DFT results

[hybrid DFT (HSE06)] monoclinic HfO2 (space group P21/c), F on O's site next to Nb on Hf's site, charge +1, spin 1/2, on the O site with 3 Hf at a mean 2.08 Å, about C1 symmetry, nucleus: Hf with 7 O at 2.04 to 2.28 Å, 3.47 Å from the atom with the most spin (remark: hardly checked against measurements for such a metal; the isotropic part lacks core polarization): isotropic ¹⁷⁷Hf hyperfine coupling a = 7.71 MHz, axial ¹⁷⁷Hf hyperfine coupling b (A∥ = a + 2b) = 0.33 MHz